Pt2Si [P63/mmc] (at 6 GPa) was studied in DFT (PBE) (remark: doubtful), where its lattice parameter c equals 6.128 angstrom.